PBEsol run on Ta2NbVN4 [Pmm2] finished: formation energy = -1.30 eV per atom
PET-OMat-S (machine-learned potential) run on MnRh2Al3 [P4/mmm] finished: formation energy = -0.80 eV per atom
vdW-DF2 run on MgHfBi [P4/nmm] finished: formation energy = -0.16 eV per atom
PBEsol run on Sc3TiIn4 [I4/mmm] finished: formation energy = -0.41 eV per atom
PBEsol run on TiGeSi [C2/m] finished: formation energy = -0.41 eV per atom
r2SCAN+rVV10 run on Sc2CuAgSn2S6 [Cm] finished: formation energy = -1.17 eV per atom
r2SCAN+rVV10 run on ScGeSbS4 [R3m] finished: formation energy = -0.96 eV per atom
r2SCAN run on NbAu2Ag [P4/mmm] finished: formation energy = -0.12 eV per atom
PBEsol run on KYO2 [P6_3/mmc] finished: formation energy = -2.83 eV per atom
OFR2 run on Ta2WGeSi5 [C2] (remark: doubtful: it includes the strain energy of another functional's geometry) finished: formation energy = -0.31 eV per atom
LDA run on SrLaAgIn [F-43m] finished: formation energy = -0.36 eV per atom
PET-OMat-S (machine-learned potential) run on Mg2PtPd [P4/mmm] finished: formation energy = -0.79 eV per atom
r2SCAN run on Ag2HgSnS3Se [Cm] finished: formation energy = -0.32 eV per atom
PET-MAD-S 1.6 (machine-learned potential) run on KInSi [P-6m2] finished: formation energy = -0.11 eV per atom
r2SCAN run on Lu2PtPd [Fm-3m] finished: formation energy = -1.17 eV per atom
r2SCAN run on LaAuZn2Ge [I4mm] finished: formation energy = -0.65 eV per atom
PBEsol run on Ta4AuSiC2 [P-6m2] finished: formation energy = -0.55 eV per atom
r2SCAN run on BaSrRh2Co2As4 [C222] finished: formation energy = -0.73 eV per atom
r2SCAN run on Ti3TaRu4 [P4/mmm] finished: formation energy = -0.74 eV per atom
PBEsol run on LaRhAu2 [I4/mmm] finished: formation energy = -0.56 eV per atom
HSE06+D3(BJ) run on 3R-GaSe (remark: doubtful: it includes the strain energy of another functional's geometry) finished: formation energy = -0.67 eV per atom; vs experiment: GaSe (phase not stated): formation enthalpy = -146.4 kJ/mol (298 K)
PET-MAD-S 1.6 (machine-learned potential) run on CsBiSeTe [R3m] finished: formation energy = -0.83 eV per atom
SOGGA11 run on Pd2Ni3In3 [P-62m] finished: formation energy = -0.21 eV per atom
PBEsol run on BaCaSi4 [C2221] finished: formation energy = -0.40 eV per atom
PBEsol run on Y2GaC [R-3m] finished: formation energy = -0.40 eV per atom
LDA run on HgSiF6 [R-3] (remark: doubtful: it includes the strain energy of another functional's geometry) finished: formation energy = -2.73 eV per atom
PET-OMat-S (machine-learned potential) run on Mo2Ru3 [I4/mmm] finished: formation energy = 0.22 eV per atom
SCAN run on Na4AgI5 [Immm] (remark: doubtful: it includes the strain energy of another functional's geometry) finished: formation energy = -1.33 eV per atom
r2SCAN+SOC run on ordered Hf1.5Zr0.5S [P-3m1] (remark: doubtful: it includes the strain energy of another functional's geometry) finished: formation energy = -1.18 eV per atom
LDA run on AgCuZnSiTe2Se2 [P1] finished: formation energy = -0.22 eV per atom
r2SCAN+D3(BJ)-ATM+SOC run on YIn2Ga2N5 [Imm2] (remark: doubtful: it includes the strain energy of another functional's geometry) finished: formation energy = -0.57 eV per atom
HSE06 run on WRh7 [Fm-3m] finished: formation energy = -0.14 eV per atom